## Ge (germanium), H interstitial defect, net spin 1 μB at charge 0 and 0 μB at charge -1, in a metastable form at charge 0
HISS + one-dimensional multiphonon theory with HSE06 coupling results
remark: one charge is never the lowest (negative U); from an extrapolated curve; near or past the s-wave limit, so it only shows fast capture; such values missed their lab check badly, and real capture can be far faster
direct multiphonon-emission cross section for valence-band hole capture at 300 K, q = -1: 2.7e-13 cm²

## baddeleyite-type hafnia, Lu on the Hf site, net spin 1 μB at charge 0 and 0 μB at charge -1
DD-r2SCAN + one-dimensional multiphonon theory with HSE06 coupling results
remark: the same atoms are lower as another defect; the host also self-traps holes; from an extrapolated curve; near or past the s-wave limit, so it only shows fast capture; such values missed their lab check badly, and real capture can be far faster
direct multiphonon-emission cross section for valence-band hole capture at 300 K, q = -1: 3e-12 cm²

## GaN (gallium(III) nitride), Ir interstitial defect, net spin 1 μB at charge +2 and 0 μB at charge +1
r2SCAN + one-dimensional multiphonon theory with HSE06 coupling results
remark: one charge is never the lowest (negative U); other routes probably dominate; depends on where the coupling is taken; such values missed their lab check badly, and real capture can be far faster
direct multiphonon-emission cross section for valence-band hole capture at 300 K, q = +1: 4.4e-19 cm²

## Si (silicon), substitutional Zn, net spin 1 μB at charge -1 and 0 μB at charge -2
HISS + one-dimensional multiphonon theory with HSE06 coupling results
remark: this level is far from its measurements; other routes probably dominate; such values missed their lab check badly, and real capture can be far faster
direct MPE electron capture cross section at 300 K (initial charge -1): 1.8e-19 cm²

## α-quartz silicon dioxide (P3221), Ir on the Si site, net spin 2 μB at charge +1 and 3 μB at charge 0, in a metastable form at charge +1
HSE06 + one-dimensional multiphonon theory results
remark: from an extrapolated curve; such values missed their lab check badly, and real capture can be far faster
direct multiphonon-emission cross section for valence-band hole capture at 300 K, q = 0: 8.7e-17 cm²
direct multiphonon-emission cross section for valence-band hole capture at 150 K, q = 0: 5.2e-17 cm²
direct multiphonon-emission cross section for valence-band hole capture at 450 K, q = 0: 1.3e-16 cm²
hole capture coefficient Cp at 300 K by direct multiphonon capture, initial charge state 0: 4.9e-10 cm³/s
Ea of the hole-capture cross-section σp(T) around 300 K (initial charge state q = 0): 0.02 eV

## InGaZnO4 (P2/m), Hg on Ga's site, with its cations ordered, net spin 0 μB at charge +1 and 1 μB at charge 0
HSE06 + one-dimensional multiphonon theory results
remark: such values missed their lab check badly, and real capture can be far faster
direct multiphonon-emission cross section for valence-band hole capture at 300 K, q = 0: 3.2e-17 cm²
direct multiphonon-emission cross section for valence-band hole capture at 150 K, q = 0: 4.2e-17 cm²
direct multiphonon-emission cross section for valence-band hole capture at 450 K, q = 0: 2.8e-17 cm²
hole capture coefficient Cp at 300 K by direct multiphonon capture, initial charge state 0: 2.6e-10 cm³/s
Ea of the hole-capture cross-section σp(T) around 300 K (initial charge state q = 0): -0.01 eV

## β-silicon nitride (P63/m), antisite N on the Si sublattice, net spin 1 μB at charge -2 and 0 μB at charge -3
DD-r2SCAN + one-dimensional multiphonon theory with HSE06 coupling results
remark: from an extrapolated curve; other routes probably dominate; depends on where the coupling is taken; such values missed their lab check badly, and real capture can be far faster
direct multiphonon-emission cross section for valence-band hole capture at 300 K, q = -3: 1.4e-19 cm²

## 4H-silicon carbide, S on the Si site, on the quasi-cubic site of Si, net spin 1 μB at charge -1 and 0 μB at charge -2
r2SCAN + one-dimensional multiphonon theory with HSE06 coupling results
remark: one charge would lose its carrier to a band; such values missed their lab check badly, and real capture can be far faster
direct MPE electron capture cross section at 300 K (initial charge -1): 8.9e-19 cm²

## baddeleyite (zirconium dioxide), W on the Zr site, net spin 0 μB at charge +2 and 1 μB at charge +1
DD-r2SCAN + one-dimensional multiphonon theory with HSE06 coupling results
remark: other routes probably dominate; such values missed their lab check badly, and real capture can be far faster
direct MPE electron capture cross section at 300 K (initial charge +2): 2.5e-20 cm²

## monoclinic gallium(III) oxide, vacant O site, on the O site with 3 Ga neighbours at a mean 1.91 Å, net spin 0 μB at charge +2 and 1 μB at charge +1, in a metastable form at charge +2
r2SCAN + one-dimensional multiphonon theory with HSE06 coupling results
remark: one charge is never the lowest (negative U); one vibration describes it poorly; from an extrapolated curve; other routes probably dominate; near or past the s-wave limit, so it only shows fast capture; such values missed their lab check badly, and real capture can be far faster
direct MPE electron capture cross section at 300 K (initial charge +2): 1.1e-15 cm²

## sinoite (disilicon dinitride oxide), vacant N site, net spin 1 μB at charge 0 and 0 μB at charge -1
HISS + one-dimensional multiphonon theory with HSE06 coupling results
remark: the same atoms are lower as another defect; such values missed their lab check badly, and real capture can be far faster
direct MPE electron capture cross section at 300 K (initial charge 0): 1.8e-20 cm²

## α-aluminum oxide, Rh on the Al site, net spin 1 μB at charge -1 and 2 μB at charge -2
HSE06 + one-dimensional multiphonon theory results
remark: the carrier changes its orbital on the way; such values missed their lab check badly, and real capture can be far faster
direct MPE electron capture cross section at 300 K (initial charge -1): 4.4e-17 cm²
direct MPE electron capture cross section at 150 K (initial charge -1): 1.2e-17 cm²
direct MPE electron capture cross section at 450 K (initial charge -1): 7.6e-17 cm²
direct multiphonon rate coefficient for electron capture at T = 300 K into the defect with initial charge q = -1: 8.3e-10 cm³/s
Ea of the electron capture cross section around 300 K, defect initially in charge state -1: 0.04 eV